Calculated properties

formula, space group, system, method, remark, result
the reaction HCHO* → HCO* + H* on Rh(111) precovered with 9.9 CO per nm², -, 1.01 nm² cell, harmonic transition-state theory on r²SCAN+rVV10//rev-vdW-DF2, "the same calculation in rev-vdW-DF2 missed its lab check on clean surfaces' barriers; the barrier may be too high, as the path starts above the reactants' lowest state; any barrier to entering the layer is left out; the slab's lower magnetic state isn't used", "log10(reaction probability per collision from the gas) at 300 °C, site blocking by the layer ignored -0.1"
NbC, Fm-3m, F trapped at a vacancy of Nb, PBEsol on rescaled r²SCAN geometries, not checked against measurements, log₁₀ cv for 50% F trapping at 100 °C (cv in vacancies per host atom) -52.9; log₁₀ cv for 50% F trapping at 400 °C (cv in vacancies per host atom) -29.5; log₁₀ cv for 50% F trapping at 800 °C (cv in vacancies per host atom) -18.7
hydroxylated wurtzite ZnO(0001) surface at a bridging OH coverage of 5.6 nm⁻², -, "band of the symmetric Mo-O stretch of O bonded to Mo and Zn (one mode per cell) at the reacting site after the step O-H* + MoO2Cl2 → O-MoO2Cl* + HCl, 1.1 nm² per periodic cell", DFT (PBEsol), not checked against measurements; the slab has an unscreened polarization field; the product may have lower forms, infrared band strength per cell for out-of-plane polarisation 40 km/mol
(10-10) LaCl3, -, "reaction La* + 3 Cl* + Htfac(g) → La vacancy + LaCl2(tfac)(g) + HCl(g) (tfac = trifluoroacetylacetonate) at a top La atom (originally bonded to 8 Cl), 1.96 nm² slab cell", HSE06-D3(BJ)//r²SCAN+rVV10, r2SCAN+rVV10 missed its lab check on which materials etch, energy of the overall reaction per atom removed 4.54 eV
"F-terminated bixbyite Y2O3(111) (fluorinated, 3.1 bridging F nm⁻²) with an additional 3.1 HF nm⁻² adsorbed", -, 1.94 nm² slab cell, r²SCAN+rVV10, "a rebuilt layer, which a real surface needn't reach; from a provisional projection", "ICOHP(F-Y), mean for added F bonded to 3 Y -2.29 eV; ICOBI bond index of the F–Y bonds, averaged over added F with Y coordination number 3 0.24"
a-InGaZnO (In:Ga:Zn = 3:2:1), -, "Ga atom (bonded to 5 O; 2.55 Å from the defect) at an O vacancy holding one H (charge +1; as H on metal; the missing O was bonded to 1 In, 1 Ga and 2 Zn; nearest metals In at 2.0 Å, Zn at 2.1 Å, Zn at 2.3 Å, Ga at 2.5 Å and In at 3.6 Å)", HSE06 on r²SCAN geometries, such values missed their lab check; a learned potential made the glass; includes a lasting rearrangement of the glass, ⁷¹Ga NMR quadrupolar coupling parameter C_Q -15.2 MHz
single Sn adatom on monolayer WSe2, -, -, transition-state theory on PBEsol with r²SCAN+rVV10's prefactor, the same calculation in r2SCAN+rVV10 missed its lab check on barriers, per-path rate constant for hopping in the lowest-barrier direction at 25 °C 8.5e+07 s⁻¹; per-path rate constant for hopping in the lowest-barrier direction at 100 °C 4.6e+08 s⁻¹; per-path rate constant for hopping in the lowest-barrier direction at 250 °C 3.1e+09 s⁻¹; per-path rate constant for hopping in the lowest-barrier direction at 400 °C 9.1e+09 s⁻¹
zircon-type hafnium orthosilicate, -, "V_O–Al_Si, charge 0, spin 1/2, about Cs symmetry, nucleus: Hf with 7 O at 2.06 to 2.21 Å, 3.05 Å from the atom with the most spin", PBEsol on HSE06 geometries, -, spin-up minus spin-down electron count in the atom's Voronoi cell 0.095 electrons
SiO2 on Si0.75Ge0.25(001) coherently strained to Si, -, "Si dangling bond (backed by two Si and one Ge, a model of the Pb1 centre) near the interface, 1.0 Å into the Si0.75Ge0.25 from interface 1, total charge 0, reaction: Si-F → bare Si + F in a nearby bond", r²SCAN + transition-state theory with a kT/h prefactor, one path at one site in one model; the bonds that change differ from those named; not checked against measurements, log₁₀(kf / s⁻¹) at 125 °C -14.9; log₁₀(kf / s⁻¹) at 400 °C -3.3; log10 k_rev [s⁻¹] at 125 °C 8.1; log10 k_rev [s⁻¹] at 400 °C 10.3
"Si0.5Ge0.5(100) with OH and H coadsorbed at the Si and Ge sites, respectively, of every dimer, on alternate sides of the row", -, "N atom (in C8H26N4Sn; bonded to H, 2 C and Sn; donating an H bond to O; N-C 1.47 Å, N-Sn 2.44 Å) of reacted Sn(NMe2)4 (turned into C8H26N4Sn (with H2 from the slab, on Ge)), 0.82 nm⁻² coverage", PBEsol ΔSCF on r²SCAN+rVV10 geometries, not checked against measurements; one random arrangement of the alloy; other products may be lower, "N 1s XPS peak shift in binding energy, referenced to the N site bonded to 2 C and Sn in the gas-phase TDMASn precursor 0.78 eV"
Si(111) whose top-layer Si atoms each carry one H, -, "etch step (*Si)2SiI2 + I(g) → (*Si)SiI3 + *Si• (I• breaking the Si-Si back bond; once the site has reacted with 1 HI), 1.15 nm² slab cell", HSE06-D3(BJ)//r²SCAN+rVV10 with a CCSD(T) cluster correction, not checked against measurements; without the halogen atom's spin-orbit coupling, reactant adsorption energy before reaction (negative means binding) -0.46 eV
the reaction AlCl3* → AlCl2* + Cl* on Al/Sc-terminated Al3Sc(111) precovered with 3.0 (Cp) per nm², -, 2.03 nm² cell, r²SCAN+rVV10//rev-vdW-DF2, the same calculation in rev-vdW-DF2 missed its lab check on clean surfaces' barriers; the saddle has no imaginary mode on a rigid slab; the surface itself rearranges; may include a further rebuilding of the surface, ETS relative to the gas-phase reactant -1.11 eV
an O vacancy with added 2 H near the interface of amorphous ZrO2 on amorphous Al2O3, -, 0.1 Å into the amorphous Al2O3 from interface 1, hybrid DFT (HSE06), one site in one model; the defect moves or rebonds away from this site; a lower structure may be missing; the passivant doesn't stay bonded at the defect; its depth differs with its charge; not checked against measurements, "binding energy (positive if bound) relative to 2 separate atoms of interstitial H 5.8 Å into the amorphous ZrO2, Fermi level at the VBM of amorphous ZrO2 -1.74 eV; binding energy (positive if bound) relative to 2 separate atoms of interstitial H 5.8 Å into the amorphous ZrO2, Fermi level at mid-gap of amorphous ZrO2 -1.74 eV"
gas-phase dissociative electron attachment e⁻ + Hf(OMe)4(py) → Hf(OMe)3(py) + OCH3⁻, -, py: pyridine, r²SCAN-D4//ωB97X-D3(BJ), not checked against measurements, thermodynamic threshold (T = 0 K) 2.64 eV
step CH3CH2I* → C2H5* + I* on hfac-precovered Ru(0001) (1.3 hfac/nm²), -, "1.59 nm² cell, hfac: hexafluoroacetylacetonate", harmonic transition-state theory on rev-vdW-DF2, this method missed its lab check on clean surfaces' barriers; any barrier to entering the layer is left out; further bonds break past the saddle, "log10(reaction probability per collision from the gas) at 300 °C, site blocking by the layer ignored 0.0"
α-aluminium oxide, -, "Zr_Al center, net magnetization 1 μB (q = 0), 2 μB (q = -1)", DD-r²SCAN, -, charge-state transition level (0/1−) referenced to the VBM 8.42 eV; charge-state transition level (0/1−) under the CBM 1.73 eV